DFT results

According to r2SCAN+rVV10, a free-standing (101) film of 4 cation layers cut from anatase (I41/amd) TiO2 (2×1 cell, with 5 H2O taken up on each face per 39 Å² cell) (remark: not checked against measurements; rough) has an energy of an S = 1 state with respect to the S = 0 state of 3.1 eV.
At the LAK on r2SCAN geometries level, an In atom (bonded to 5 O at 2.09 to 2.31 Å) in InGaZnO<sub>4</sub> in a low-density amorphous state at 5.24 g/cm³ (defect-free, quenched sample 5) (remark: such values missed their lab check, which had only other elements; a learned potential made the glass) shows a quadrupole coupling constant C_Q of ¹¹⁵In of -184 MHz.